Computed values

| crystal | case | functional | remark | result |
|---|---|---|---|---|
| In-Zn-O in the amorphous phase (In:Zn at. ratio 1:2) | Zn atom (bonded to 4 O at 1.93 to 2.03 Å), defect-free, quenched sample 7 | LAK on r2SCAN geometries | such values missed their lab check; a learned potential made the glass; the sign means little, as η is near 1 | C_Q(⁶⁷Zn) 17.0 MHz |
| amorphous Ga-Zn oxide (Ga:Zn = 1:1) | Zn atom (bonded to 4 O; 3.83 Å from the defect) at interstitial H (charge +1; as a hydroxyl; nearest metals Ga at 2.4 Å, Zn at 2.6 Å, Ga at 2.7 Å, Zn at 2.9 Å and Ga at 3.1 Å) | HSE06 on r2SCAN geometries | such values missed their lab check; a learned potential made the glass | C_Q(⁶⁷Zn) 26.6 MHz |
| amorphous In-Zn oxide (In:Zn = 1:5) | Zn atom (bonded to 4 O at 1.95 to 2.03 Å) (the higher in coupling of 2 such), defect-free, quenched sample 4 | LAK on r2SCAN geometries | such values missed their lab check; a learned potential made the glass | C_Q(⁶⁷Zn) 14.5 MHz |
| Ga-Zn-O in the amorphous phase (Ga:Zn at. ratio 1:5) | Zn atom (bonded to 4 O; 3.63 Å from the defect) at an O vacancy holding two H (charge 0; as two H on metals; the missing O was bonded to 1 Ga and 3 Zn; nearest metals Ga at 1.6 Å, Zn at 2.1 Å, Zn at 2.2 Å, Zn at 3.0 Å and Zn at 3.5 Å) | r2SCAN | such values missed their lab check; a learned potential made the glass; includes a lasting rearrangement of the glass | C_Q(⁶⁷Zn) 25.1 MHz; EFG asymmetry parameter η 0.23 |
| Ga-Zn-O in the amorphous phase (Ga:Zn at. ratio 2:1) | Zn atom (bonded to 4 O; 3.43 Å from the defect) at interstitial H (charge -1; as a hydroxyl; nearest metals Ga at 2.4 Å, Zn at 2.5 Å, Ga at 2.7 Å, Zn at 2.8 Å and Ga at 2.9 Å) | r2SCAN | such values missed their lab check; a learned potential made the glass; metals trap two of the electrons; includes a lasting rearrangement of the glass | C_Q(⁶⁷Zn) -18.1 MHz; EFG asymmetry parameter η 0.14 |
| amorphous In-Ga-Zn-O (In:Ga:Zn = 2:1:2) | Zn atom (bonded to 4 O and 1 H; to 4 O without the defect; 2.12 Å from the defect) at an O vacancy with one H 2.1 Å away (charge -1; as H on metal; the missing O was bonded to 3 In and 1 Zn; the metals nearest to the vacant site are Zn at 1.7 Å, In at 1.7 Å, In at 2.1 Å, In at 2.6 Å and Zn at 3.6 Å) | r2SCAN | such values missed their lab check; a learned potential made the glass; it may ionize in a larger cell; metals trap two of the electrons, and in HSE06 such forms are almost never as stable as charge +1 | C_Q(⁶⁷Zn) 18.7 MHz; EFG asymmetry parameter η 0.85 |
| amorphous In-Ga-Zn-O (In:Ga:Zn = 5:1:6) | Zn atom (neighbours O at 1.95, 1.98 and 1.99 Å; H at 1.74 Å; nearest metal Zn at 2.75 Å; 1.74 Å from the defect) at an O vacancy holding one H (charge +1; as H on metal; the missing O was bonded to 3 In and 1 Zn; nearest metals Zn at 2.0 Å, In at 2.3 Å, In at 2.4 Å, In at 2.8 Å and In at 2.8 Å) | LAK on r2SCAN geometries | such values missed their lab check; a learned potential made the glass | C_Q(⁶⁷Zn) -18.2 MHz; EFG asymmetry parameter η 0.89 |
| In-Zn-O in the amorphous phase (In:Zn at. ratio 1:1) | Zn atom (bonded to 4 O; 3.59 Å from the defect) at an O vacancy with one H 2.2 Å away (charge -1; as H on metal; the missing O was bonded to 2 In and 1 Zn; the metals nearest to the vacant site are Zn at 1.7 Å, In at 1.7 Å, In at 1.9 Å, Zn at 3.1 Å and Zn at 3.5 Å) | LAK on r2SCAN geometries | such values missed their lab check; a learned potential made the glass; it may ionize in a larger cell; metals trap two of the electrons, and in HSE06 such forms are almost never as stable as charge +1 | C_Q(⁶⁷Zn) -21.1 MHz |
| In-Zn-O in the amorphous phase (In:Zn at. ratio 1:3) | Zn atom (bonded to 4 O; 3.83 Å from the defect) at an O vacancy (charge 0; the missing O was bonded to 1 In and 3 Zn; nearest metals In at 1.7 Å, Zn at 1.8 Å, Zn at 2.1 Å, Zn at 2.5 Å and In at 3.3 Å) | r2SCAN | such values missed their lab check; a learned potential made the glass; it may ionize in a larger cell | C_Q(⁶⁷Zn) 15.0 MHz; EFG asymmetry parameter η 0.75 |
| amorphous In-Ga-Zn-O (In:Ga:Zn = 1:1:4) | Zn atom (neighbours O at 1.85, 1.86 and 2.01 Å; nearest metal Zn at 2.86 Å; 2.15 Å from the defect) at an O vacancy (charge +2; the missing O was bonded to 1 In and 3 Zn; nearest metals Zn at 1.8 Å, Zn at 2.0 Å, Zn at 2.2 Å, In at 2.4 Å and Ga at 3.5 Å) | HSE06 on r2SCAN geometries | such values missed their lab check; a learned potential made the glass; the sign means little, as η is near 1 | C_Q(⁶⁷Zn) 45.9 MHz; EFG asymmetry parameter η 0.99 |
| amorphous In-Ga-Zn-O (In:Ga:Zn = 1:3:6) | Zn atom (neighbours O at 1.95, 2.11 and 2.23 Å; H at 1.73 Å; nearest metal Zn at 2.67 Å; 1.66 Å from the defect) at an O vacancy with one H 2.3 Å away (charge -1; as H on metal; the missing O was bonded to 1 Ga and 3 Zn; the metals nearest to the vacant site are Ga at 1.5 Å, Zn at 1.7 Å, Zn at 1.7 Å, Zn at 2.6 Å and In at 3.4 Å) | LAK on r2SCAN geometries | such values missed their lab check; a learned potential made the glass; metals trap two of the electrons, and in HSE06 such forms are almost never as stable as charge +1 | C_Q(⁶⁷Zn) -8.9 MHz; EFG asymmetry parameter η 0.64 |
| Ga-Zn-O in the amorphous phase (Ga:Zn at. ratio 1:2) | Zn atom (bonded to 5 O; to 4 O without the defect; 3.00 Å from the defect) at an O vacancy (charge +2; the missing O was bonded to 4 Zn; nearest metals Zn at 1.9 Å, Zn at 2.1 Å, Zn at 2.4 Å, Zn at 3.0 Å and Zn at 3.3 Å) | HSE06 on r2SCAN geometries | such values missed their lab check; a learned potential made the glass | C_Q(⁶⁷Zn) -24.7 MHz |
| amorphous In-Ga-Zn oxide (In:Ga:Zn = 1:3:2) | Zn atom (with a share of the trapped electrons; neighbours O at 2.03, 2.10 and 2.16 Å; nearest metal Ga at 2.45 Å; 1.16 Å from the defect) at an O vacancy (charge 0; the missing O was bonded to 1 Ga and 3 Zn; nearest metals Zn at 1.2 Å, Ga at 1.4 Å, Zn at 3.0 Å, Zn at 3.2 Å and Ga at 3.2 Å) | HSE06 on r2SCAN geometries | such values missed their lab check; a learned potential made the glass; includes a lasting rearrangement of the glass | C_Q(⁶⁷Zn) -25.0 MHz; EFG asymmetry parameter η 0.62 |
| amorphous In-Ga-Zn-O (In:Ga:Zn = 2:1:3) | Zn atom (bonded to 4 O at 1.93 to 2.27 Å), defect-free, quenched sample 6 | LAK on r2SCAN geometries | such values missed their lab check; a learned potential made the glass | C_Q(⁶⁷Zn) 27.2 MHz |
| amorphous In-Ga-Zn oxide (In:Ga:Zn = 1:1:2) | Zn atom (bonded to 4 O at 1.89 to 2.02 Å), defect-free, quenched sample 8 | r2SCAN with semicore states | such values missed their lab check; a learned potential made the glass | C_Q(⁶⁷Zn) 20.8 MHz |
| low-density a-InGaZnO4 model with ρ = 5.24 g·cm⁻³ | Zn atom (bonded to 4 O; 3.45 Å from the defect) at an O vacancy holding two H (charge 0; as two H on metals; the missing O was bonded to 1 In, 1 Ga and 1 Zn; nearest metals Ga at 1.7 Å, Zn at 2.0 Å, In at 2.6 Å, Zn at 3.0 Å and In at 3.6 Å) | LAK on r2SCAN geometries | such values missed their lab check; a learned potential made the glass; includes a lasting rearrangement of the glass | C_Q(⁶⁷Zn) 29.4 MHz |
| amorphous In-Ga-Zn oxide (In:Ga:Zn = 1:2:1) | Zn atom (bonded to 4 O; 3.85 Å from the defect) at interstitial H (charge -1; as H on metal; nearest metals Ga at 1.5 Å, Ga at 2.6 Å, Ga at 2.8 Å, Ga at 3.4 Å and Zn at 3.4 Å) | LAK on r2SCAN geometries | such values missed their lab check; a learned potential made the glass; usually not the lowest form at this charge; includes a lasting rearrangement of the glass | C_Q(⁶⁷Zn) 35.8 MHz |
| In-Zn-O in the amorphous phase (In:Zn at. ratio 2:1) | Zn atom (bonded to 4 O; 3.77 Å from the defect) at an O vacancy holding one H (charge +1; as H on metal; the missing O was bonded to 4 In; nearest metals In at 2.1 Å, In at 2.2 Å, In at 2.4 Å, In at 2.8 Å and Zn at 3.7 Å) | r2SCAN | such values missed their lab check; a learned potential made the glass; the structure isn't a minimum in HSE06 | C_Q(⁶⁷Zn) 18.1 MHz; EFG asymmetry parameter η 0.30 |
| amorphous In-Ga-Zn oxide (In:Ga:Zn = 3:2:1) | Zn atom (bonded to 4 O; 2.76 Å from the defect) at an O vacancy holding one H (charge -1; as H on metal; the missing O was bonded to 2 In and 2 Ga; nearest metals Ga at 1.6 Å, In at 2.1 Å, Ga at 2.2 Å, In at 2.8 Å and Zn at 3.4 Å) | LAK on r2SCAN geometries | such values missed their lab check; a learned potential made the glass; it may ionize in a larger cell; metals trap two of the electrons, and in HSE06 such forms are almost never as stable as charge +1 | C_Q(⁶⁷Zn) 11.1 MHz |